compound & symmetry & system & measured & method & remark & result \\
\hline
4Hb-TaSe$_2$ & - & iron incorporated on the tantalum sublattice ($\mathrm{Fe_{Ta}}$) (site 2 of 2), 1 in 12 & - & DFT-r2SCAN & doubtful: it includes the strain energy of another functional's geometry & ΔE$_{sub}$ 2.16 eV \\
La$_2$PtAs$_2$ (10-10) & #194 & 7.5 Å film & - & DFT-HSE06 & - & calculated electronic band gap 0.00 eV \\
Au$_4$Ag$_3$Bi & #51 & - & - & HSE12s & doubtful & electronic density of states near the Fermi level (within about 0.4 eV) 0.235 states/eV per atom \\
Li$_3$Ta$_3$O$_8$N & #2 & close pair & - & PET-OMat-S (machine-learned potential) & - & pair interaction energy E$_{int}$ (negative values indicate attraction) -1.174 eV \\
HfTaS2Te2 & P3m1 & neutral Ta-on-Te antisite (next to 3 Ta), 24-atom cell & - & rev-vdW-DF2 & - & electronic density of states near the Fermi level (within about 0.4 eV) 0.451 states/eV per atom \\
La$_3$Ga$_3$Ge & #44 & neutral gallium vacancy ($\mathrm{V_{Ga}}$) (next to 2 Ga), 35-atom cell & - & DFT-PBEsol & - & electronic density of states near the Fermi level (within about 0.4 eV) 0.832 states/eV per atom \\
C15 TaV$_2$ & #227 & sodium incorporated on the tantalum sublattice ($\mathrm{Na_{Ta}}$), 1 in 8 & - & DFT-r2SCAN & - & ΔE$_{sub}$ 4.76 eV \\
Y$_3$PdZn$_2$ (1 1 0) & #123 & 9.9 Å film & - & optB88-vdW & doubtful: it includes the strain energy of another functional's geometry & surface formation energy 1.22 J m⁻² \\
Ba$_2$CuO$_3$ & #71 & zinc incorporated on the copper sublattice ($\mathrm{Zn_{Cu}}$), 1 in 5 & - & DFT-HSE06 & doubtful: the cells may differ in a second way, such as a distortion that only some of them made, so their differences needn't come from the stated change & electronic density of states near the Fermi level (within about 0.4 eV) 0.042 states/eV per atom \\
Nb$_8$Au (1 0 1) & #139 & 9.5 Å film & - & DFT-HSE06 & doubtful: it includes the strain energy of another functional's geometry & surface formation energy 2.53 J m⁻² \\
AgCu19 & P-1 & Ni substituting for Cu (site 9 of 10), 1 in 38 & - & PET-OMat-S (machine-learned potential) & - & ΔE$_{sub}$ 0.00 eV \\
stannite-type Cu$_2$CdSiTe$_4$ & - & silver incorporated on the copper sublattice ($\mathrm{Ag_{Cu}}$), 1 in 8 & - & DFT-HSE06 & - & calculated largest E$_g$ near the Fermi energy 1.201 eV; calculated E$_{LUMO}$ − E$_{HOMO}$ 1.201 eV \\
Hf3Co2Zn3 & P-62m & (10-10) surface, 11.6 Å film & - & MACE-MPA-0 (machine-learned potential) & - & surface formation energy 2.08 J m⁻² \\
SrSiV$_2$O$_8$ (11-20) & #147 & 7.9 Å film & - & PET-OMat-S (machine-learned potential) & - & surface formation energy 1.98 J m⁻² \\
In2Ga4P3Sb3 & P3m1 & neutral In vacancy (next to 3 P and 1 Sb), 48-atom cell, from the pure elements & - & DFT (LDA) & doubtful: it includes the strain energy of another functional's geometry & E$_f$ 3.17 eV \\
HfNb2Al2 & P4/mbm & Ge substituting for Al, 1 in 12 & - & DFT-PBEsol & - & ΔE$_{sub}$ -1.12 eV \\
cotunnite-type CaF$_2$ & - & - & CaF2 (Fm-3m): band gap = 12.0 eV (approximate value) & DFT-HSE06 & - & calculated largest E$_g$ near the Fermi energy 9.966 eV; calculated E$_{LUMO}$ − E$_{HOMO}$ 9.966 eV \\
ordered Sn$_{0.2}$Ge$_{0.6}$Si$_{0.2}$ & #8 & nitrogen incorporated on the germanium sublattice ($\mathrm{N_{Ge}}$) (site 1 of 6), 1 in 18 & - & PBEsol+D3 & - & calculated E$_{LUMO}$ − E$_{HOMO}$ 0.000 eV \\
Cu$_3$Sn & #194 & nickel incorporated on the copper sublattice ($\mathrm{Ni_{Cu}}$), 1 in 18 & - & DFT-r2SCAN & - & lattice constant a 5.497 Å; unit cell dimension c 4.262 Å; average distance from the dopant site to its 12 nearest neighbors 2.679 Å; lattice volume change on a per-atom basis -0.667 % \\
HfTaC$_2$ (1 0 0) & #129 & 4.8 Å film & - & DFT-PBEsol & - & work function 3.85 eV \\
Sc$_5$P$_4$O & #79 & - & - & DFT-r2SCAN & - & electronic density of states near the Fermi level (within about 0.4 eV) 0.204 states/eV per atom \\
FeSb$_2$O$_6$ & - & (100) slab, about 9 Å thick, with S for the outermost O & - & DFT-r2SCAN & - & work function 5.54 eV \\
PtBi$_2$Se & #166 & - & - & DFT-PBEsol & - & calculated electronic band gap 0.00 eV \\
SrCu$_2$O$_3$ & #65 & silver incorporated on the copper sublattice ($\mathrm{Ag_{Cu}}$), 1 in 12 & - & DFT-PBEsol & - & electronic density of states near the Fermi level (within about 0.4 eV) 0.307 states/eV per atom \\